* HgCd3S4 in P-43m, As on S's site: the study of a defect (r²SCAN+rVV10, against HSE06's band edges, with one trapped carrier's self-interaction removed) defect formation enthalpy at mid-gap E<sub>F</sub> under the growth conditions most favourable to the defect 1.75 eV
* β-InSe, Sn<sub>Se</sub>: the study of a defect (r²SCAN+rVV10, against HSE06's band edges) defect formation enthalpy at mid-gap E<sub>F</sub> under the growth conditions most favourable to the defect 1.83 eV
* SiSe<sub>2</sub> in P2<sub>1</sub>/c, Cr<sub>Si</sub>: the study of a defect (r²SCAN+rVV10, against HSE06's band edges) defect formation enthalpy at mid-gap E<sub>F</sub> under the growth conditions most favourable to the defect 1.23 eV
* In2GeI8 in C2/m, Zn on In's site: the study of a defect (r²SCAN+rVV10, against HSE06's band edges, with one trapped carrier's self-interaction removed) defect formation enthalpy at mid-gap E<sub>F</sub> under the growth conditions most favourable to the defect 0.38 eV
* ScSe<sub>2</sub> in C2/m, Fe<sub>i</sub>: the study of a defect (r²SCAN, against HSE06's band edges) defect formation enthalpy at mid-gap E<sub>F</sub> under the growth conditions most favourable to the defect 1.15 eV, energy to form the interstitial from its elemental reservoir at a mid-gap Fermi level 0.19 eV
* CuAu-ordered InGaSb2 in P-4m2, Fe on In's site: the study of a defect (r²SCAN+rVV10, against HSE06's band edges) defect formation enthalpy at mid-gap E<sub>F</sub> under the growth conditions most favourable to the defect 1.26 eV
* tetragonal PdS, Mg<sub>i</sub>: the study of a defect (r²SCAN, against HSE06's band edges) defect formation enthalpy at mid-gap E<sub>F</sub> under the growth conditions most favourable to the defect 0.89 eV, energy to form the interstitial from its elemental reservoir at a mid-gap Fermi level -1.61 eV
* α-As<sub>4</sub>S<sub>4</sub>, Ga<sub>As</sub>: the study of a defect (r²SCAN+rVV10, against HSE06's band edges) defect formation enthalpy at mid-gap E<sub>F</sub> under the growth conditions most favourable to the defect 1.37 eV
* La<sub>2</sub>Ti<sub>2</sub>O<sub>7</sub> in P2<sub>1</sub>, Cu<sub>Ti</sub>: the study of a defect (r²SCAN, against HSE06's band edges) defect formation enthalpy at mid-gap E<sub>F</sub> under the growth conditions most favourable to the defect 1.21 eV
* β-CdP<sub>2</sub> in P4<sub>3</sub>2<sub>1</sub>2, Si<sub>P</sub>: the study of a defect (r²SCAN, against HSE06's band edges) defect formation enthalpy at mid-gap E<sub>F</sub> under the growth conditions most favourable to the defect 1.18 eV
* open-framework Si (Si24) in Cmcm, Te on Si's site: the study of a defect (r²SCAN, against HSE06's band edges) defect formation enthalpy at mid-gap E<sub>F</sub> under the growth conditions most favourable to the defect 1.85 eV, E<sub>form</sub> (lowest-energy defect site, midgap E<sub>F</sub>, growth conditions favouring the defect) 1.82 eV
* 3R-MoSe<sub>2</sub> in R3m, Co<sub>i</sub>: the study of a defect (r²SCAN+rVV10, against HSE06's band edges) defect formation enthalpy at mid-gap E<sub>F</sub> under the growth conditions most favourable to the defect 1.57 eV, energy to form the interstitial from its elemental reservoir at a mid-gap Fermi level 1.57 eV
* InAlO3 in P63/mmc, interstitial P: the study of a defect (r²SCAN, against HSE06's band edges) defect formation enthalpy at mid-gap E<sub>F</sub> under the growth conditions most favourable to the defect 4.03 eV, energy to form the interstitial from its elemental reservoir at a mid-gap Fermi level 2.64 eV
* HfZr3O8 in I-42m, interstitial Ga: the study of a defect (r²SCAN, against HSE06's band edges) defect formation enthalpy at mid-gap E<sub>F</sub> under the growth conditions most favourable to the defect 1.69 eV, energy to form the interstitial from its elemental reservoir at a mid-gap Fermi level 1.69 eV
* ScGa<sub>3</sub>N<sub>4</sub> in Cm, Ni<sub>i</sub>: the study of a defect (r²SCAN, against HSE06's band edges) defect formation enthalpy at mid-gap E<sub>F</sub> under the growth conditions most favourable to the defect 3.49 eV, energy to form the interstitial from its elemental reservoir at a mid-gap Fermi level 2.84 eV
* RhI<sub>3</sub> in C2/m, H<sub>i</sub>: the study of a defect (r²SCAN+rVV10, against HSE06's band edges) defect formation enthalpy at mid-gap E<sub>F</sub> under the growth conditions most favourable to the defect 1.81 eV
* La<sub>3</sub>SnO<sub>6</sub> in R-3, Sr<sub>La</sub>: the study of a defect (r²SCAN, against HSE06's band edges) defect formation enthalpy at mid-gap E<sub>F</sub> under the growth conditions most favourable to the defect -0.83 eV
* Zn2SnSiN4 in Pmn21, Fe on Sn's site: the study of a defect (r²SCAN, against HSE06's band edges) defect formation enthalpy at mid-gap E<sub>F</sub> under the growth conditions most favourable to the defect 1.24 eV
* cubic CdSe in F-43m, Ca<sub>i</sub>: the study of a defect (r²SCAN, against HSE06's band edges) defect formation enthalpy at mid-gap E<sub>F</sub> under the growth conditions most favourable to the defect 0.64 eV, energy to form the interstitial from its elemental reservoir at a mid-gap Fermi level -2.48 eV
* β-GaS in P63/mmc, interstitial Co: the study of a defect (r²SCAN+rVV10, against HSE06's band edges) defect formation enthalpy at mid-gap E<sub>F</sub> under the growth conditions most favourable to the defect 1.39 eV, energy to form the interstitial from its elemental reservoir at a mid-gap Fermi level 1.39 eV
* AgInS2 in Pna21, interstitial H: the study of a defect (r²SCAN, against HSE06's band edges) defect formation enthalpy at mid-gap E<sub>F</sub> under the growth conditions most favourable to the defect 0.97 eV
* Zn<sub>2</sub>Sn<sub>2</sub>SbP<sub>3</sub> in C2, C<sub>i</sub>: the study of a defect (r²SCAN+rVV10, against HSE06's band edges) defect formation enthalpy at mid-gap E<sub>F</sub> under the growth conditions most favourable to the defect 4.04 eV, energy to form the interstitial from its elemental reservoir at a mid-gap Fermi level 4.04 eV
* SnI<sub>4</sub> in P2<sub>1</sub>/c, Te<sub>I</sub>: the study of a defect (r²SCAN+rVV10, against HSE06's band edges) defect formation enthalpy at mid-gap E<sub>F</sub> under the growth conditions most favourable to the defect 1.18 eV
* Ga<sub>2</sub>SnO<sub>4</sub> in Ama2, Cl<sub>i</sub>: the study of a defect (r²SCAN, against HSE06's band edges) defect formation enthalpy at mid-gap E<sub>F</sub> under the growth conditions most favourable to the defect 1.19 eV, energy to form the interstitial from its elemental reservoir at a mid-gap Fermi level -0.53 eV